Formula; Theory; Remark; lg(k_fwd/s⁻¹) at 200 °C; lg(k_fwd/s⁻¹) at 300 °C; lg(k_fwd/s⁻¹) at 400 °C; log10 of the reverse rate constant in s⁻¹ at 300 °C, per site at unit coverages
the reaction CCHCO* → CHC* + CO* on Rh(211); harmonic transition-state theory on rev-vdW-DF2; this method missed its lab check on barriers; 9.3; 10.0; 10.5; -0.3